Relaxed structures from a DFT study of the etch step (*Ge)SiBr3 + HCl(g) → *GeH + SiBr3Cl(g) (HCl breaking the last Si-Ge back bond) on Ge(111), with one H on each top Ge atom

They can include metastable forms, forms that only their symmetry keeps from distorting, and reference structures, such as a clean host or a free molecule. Many lattices were held, and may come from another functional. Learned potentials proposed many of the starting structures, and made any amorphous part.

A slab (3 Br, 1 Cl, 54 Ge, 18 H and 1 Si atoms), relaxed in r2SCAN+rVV10 with the first 27 atoms held:
77
Lattice="11.9997 0 0 -5.9999 10.3921 0 0 0 27.5" pbc="T T F"
H 0 0 6
H 4 0 6
H 8 0 6
H -2 3.464 6
H 2 3.464 6
H 6 3.464 6
H -4 6.928 6
H 0 6.928 6
H 4 6.928 6
Ge 0 0 7.541
Ge 4 0 7.541
Ge 8 0 7.541
Ge -2 3.464 7.541
Ge 2 3.464 7.541
Ge 6 3.464 7.541
Ge -4 6.928 7.541
Ge 0 6.928 7.541
Ge 4 6.928 7.541
Ge 0 2.309 8.358
Ge 4 2.309 8.358
Ge 8 2.309 8.358
Ge -2 5.773 8.358
Ge 2 5.773 8.358
Ge 6 5.773 8.358
Ge -4 9.237 8.358
Ge 0 9.237 8.358
Ge 4 9.237 8.358
Ge 0 2.314 10.795
Ge 4 2.313 10.789
Ge 8.005 2.312 10.788
Ge -1.996 5.771 10.795
Ge 1.997 5.771 10.805
Ge 5.999 5.773 10.804
Ge -4.004 9.235 10.79
Ge 0.005 9.234 10.789
Ge 4.001 9.237 10.805
Ge 2.004 1.152 11.591
Ge 6.002 1.154 11.579
Ge 10.003 1.156 11.614
Ge 0 4.618 11.636
Ge 4 4.619 11.631
Ge 8.004 4.618 11.612
Ge -1.998 8.085 11.592
Ge 2.005 8.079 11.631
Ge 5.999 8.08 11.639
Ge 2.012 1.145 14.02
Ge 5.994 1.149 14.001
Ge -1.996 8.09 14.022
Ge 10.004 1.155 14.056
Ge 0.002 4.617 14.085
Ge 4.003 4.598 14.087
Ge 8.004 4.615 14.054
Ge 1.989 8.09 14.087
Ge 6.026 8.092 14.098
Ge 0.016 0.024 14.842
Ge 4.01 0 14.821
Ge 7.986 0.023 14.83
Ge 1.998 3.431 14.846
Ge 6.016 3.435 14.83
Ge -3.964 6.919 14.842
Ge -0.021 6.934 14.848
Ge 9.999 3.459 14.851
Ge 4.006 6.926 14.851
H 4.043 0.017 16.367
H 0.06 0.089 16.382
H 7.92 0.071 16.373
H 2.002 3.344 16.388
H 6.029 3.348 16.373
H 9.986 3.45 16.402
H -3.879 6.914 16.381
H -0.091 6.978 16.391
Si 3.987 6.913 17.238
Br 2.222 5.875 18.086
Br 5.793 5.905 18.079
Br 4.002 8.974 18.079
H 6.957 8.449 18.409
Cl -3.991 9.187 18.434

A slab (3 Br, 1 Cl, 54 Ge, 18 H and 1 Si atoms), relaxed in r2SCAN+rVV10 with the first 27 atoms held:
77
Lattice="11.9997 0 0 -5.9999 10.3921 0 0 0 27.5" pbc="T T F"
H 0 0 6
H 4 0 6
H 8 0 6
H -2 3.464 6
H 2 3.464 6
H 6 3.464 6
H -4 6.928 6
H 0 6.928 6
H 4 6.928 6
Ge 0 0 7.541
Ge 4 0 7.541
Ge 8 0 7.541
Ge -2 3.464 7.541
Ge 2 3.464 7.541
Ge 6 3.464 7.541
Ge -4 6.928 7.541
Ge 0 6.928 7.541
Ge 4 6.928 7.541
Ge 0 2.309 8.358
Ge 4 2.309 8.358
Ge 8 2.309 8.358
Ge -2 5.773 8.358
Ge 2 5.773 8.358
Ge 6 5.773 8.358
Ge -4 9.237 8.358
Ge 0 9.237 8.358
Ge 4 9.237 8.358
Ge 0.002 2.309 10.795
Ge 4.001 2.307 10.795
Ge 8.001 2.309 10.793
Ge -1.999 5.774 10.795
Ge 2 5.772 10.796
Ge 6 5.771 10.795
Ge -3.998 9.238 10.793
Ge 0 9.237 10.794
Ge 3.999 9.236 10.795
Ge 2.003 1.153 11.615
Ge 6.003 1.153 11.612
Ge 10.002 1.154 11.611
Ge 0.001 4.618 11.616
Ge 4.001 4.615 11.615
Ge 8.003 4.618 11.612
Ge -1.998 8.082 11.616
Ge 1.998 8.082 11.614
Ge 6.004 8.083 11.607
Ge 6.003 8.084 14.048
Ge 2.003 1.152 14.06
Ge 6.003 1.154 14.054
Ge 10.002 1.154 14.054
Ge 0.002 4.617 14.06
Ge 4.003 4.616 14.057
Ge 8.003 4.616 14.055
Ge -1.997 8.08 14.06
Ge 1.996 8.084 14.056
Ge 8.004 0 14.843
Ge -1.996 3.461 14.847
Ge 2.004 3.461 14.845
Ge 6.005 3.461 14.844
Ge 0.003 6.924 14.849
Ge 4.003 6.929 14.812
Ge 8 6.925 14.84
Ge -5.998 10.39 14.842
Ge -1.994 10.39 14.846
H 4.014 6.924 16.349
H 8.006 0.006 16.393
H -1.995 3.457 16.397
H 2.002 3.456 16.396
H 6.012 3.457 16.395
H -3.996 6.923 16.392
H 0.005 6.924 16.399
H -1.988 10.389 16.397
H 6.003 10.384 16.393
Br 2.197 8.06 18.701
Br 3.86 4.882 18.763
Cl 5.632 7.835 18.757
Si 3.939 6.961 19.454
Br 3.946 7.009 21.643

A slab (3 Br, 1 Cl, 54 Ge, 18 H and 1 Si atoms), relaxed in r2SCAN+rVV10 with the first 27 atoms held:
77
Lattice="11.9997 0 0 -5.9999 10.3921 0 0 0 27.5" pbc="T T F"
H 0 0 6
H 4 0 6
H 8 0 6
H -2 3.464 6
H 2 3.464 6
H 6 3.464 6
H -4 6.928 6
H 0 6.928 6
H 4 6.928 6
Ge 0 0 7.541
Ge 4 0 7.541
Ge 8 0 7.541
Ge -2 3.464 7.541
Ge 2 3.464 7.541
Ge 6 3.464 7.541
Ge -4 6.928 7.541
Ge 0 6.928 7.541
Ge 4 6.928 7.541
Ge 0 2.309 8.358
Ge 4 2.309 8.358
Ge 8 2.309 8.358
Ge -2 5.773 8.358
Ge 2 5.773 8.358
Ge 6 5.773 8.358
Ge -4 9.237 8.358
Ge 0 9.237 8.358
Ge 4 9.237 8.358
Ge -0.003 2.313 10.795
Ge 4.002 2.316 10.79
Ge 8.005 2.307 10.794
Ge -1.998 5.77 10.788
Ge 2.003 5.775 10.804
Ge 6 5.773 10.803
Ge -4.006 9.236 10.789
Ge 0.008 9.234 10.789
Ge 4.002 9.239 10.805
Ge 2.004 1.155 11.587
Ge 6 1.152 11.591
Ge 10.004 1.155 11.631
Ge 0.002 4.62 11.618
Ge 4.002 4.62 11.64
Ge 8.005 4.618 11.61
Ge -1.999 8.083 11.579
Ge 2.007 8.082 11.636
Ge 6 8.08 11.634
Ge 2.012 1.154 14.015
Ge 5.996 1.15 14.019
Ge -1.999 8.093 14.002
Ge 10.003 1.154 14.079
Ge 0.001 4.616 14.062
Ge 4.003 4.597 14.1
Ge 8.009 4.619 14.051
Ge 1.984 8.091 14.093
Ge 6.018 8.092 14.09
Ge 0.026 0.021 14.845
Ge 7.984 0.019 14.848
Ge 1.988 3.438 14.848
Ge 6.027 3.441 14.835
Ge -3.967 6.93 14.832
Ge -0.03 6.931 14.835
Ge -1.996 10.388 14.814
Ge -1.997 3.466 14.854
Ge 4.003 6.927 14.854
H 0.104 0.066 16.387
H 7.916 0.063 16.391
H 1.962 3.358 16.388
H 6.081 3.36 16.375
H -1.998 3.476 16.404
H -3.887 6.954 16.377
H -0.112 6.966 16.377
H -1.995 10.357 16.36
Si 3.988 6.936 17.242
Br 2.202 5.912 18.071
Br 5.761 5.865 18.091
Br 4.032 8.984 18.086
H 4.486 3.57 18.432
Cl 4.094 2.345 18.483

A slab (3 Br, 1 Cl, 54 Ge, 18 H and 1 Si atoms), relaxed in r2SCAN+rVV10 with the first 27 atoms held:
77
Lattice="11.9997 0 0 -5.9999 10.3921 0 0 0 27.5" pbc="T T F"
H 0 0 6
H 4 0 6
H 8 0 6
H -2 3.464 6
H 2 3.464 6
H 6 3.464 6
H -4 6.928 6
H 0 6.928 6
H 4 6.928 6
Ge 0 0 7.541
Ge 4 0 7.541
Ge 8 0 7.541
Ge -2 3.464 7.541
Ge 2 3.464 7.541
Ge 6 3.464 7.541
Ge -4 6.928 7.541
Ge 0 6.928 7.541
Ge 4 6.928 7.541
Ge 0 2.309 8.358
Ge 4 2.309 8.358
Ge 8 2.309 8.358
Ge -2 5.773 8.358
Ge 2 5.773 8.358
Ge 6 5.773 8.358
Ge -4 9.237 8.358
Ge 0 9.237 8.358
Ge 4 9.237 8.358
Ge -0.005 2.314 10.794
Ge 3.999 2.318 10.788
Ge 8.006 2.308 10.79
Ge -1.997 5.768 10.793
Ge 2 5.776 10.806
Ge 6 5.775 10.805
Ge -4.005 9.235 10.789
Ge 0.008 9.232 10.788
Ge 4.004 9.237 10.805
Ge 2.002 1.155 11.583
Ge 6.001 1.153 11.576
Ge 10.002 1.154 11.626
Ge 0.003 4.619 11.63
Ge 4 4.622 11.635
Ge 8.003 4.615 11.612
Ge -1.997 8.082 11.583
Ge 2.008 8.082 11.636
Ge 6.001 8.08 11.642
Ge 2.008 1.145 14.011
Ge 5.995 1.15 14.001
Ge -1.996 8.09 14.011
Ge 10.004 1.153 14.071
Ge 0.005 4.616 14.077
Ge 4.003 4.596 14.093
Ge 8.007 4.613 14.053
Ge 1.989 8.091 14.093
Ge 6.023 8.092 14.101
Ge 4.006 0 14.808
Ge 7.983 0.022 14.838
Ge 1.996 3.429 14.844
Ge 6.019 3.435 14.834
Ge -3.962 6.921 14.834
Ge -0.024 6.933 14.843
Ge 0.021 0.022 14.852
Ge -1.997 3.461 14.857
Ge 4.006 6.924 14.855
H 4.029 0.008 16.355
H 0.081 0.087 16.391
H 7.907 0.073 16.381
H 1.992 3.338 16.387
H 6.035 3.349 16.379
H 9.997 3.463 16.407
H -3.864 6.917 16.374
H -0.099 6.97 16.385
Si 3.989 6.932 17.243
Br 2.238 5.87 18.091
Br 5.801 5.93 18.091
Br 3.982 8.99 18.075
H 7.105 8.196 18.425
Cl -4.022 9.14 18.46
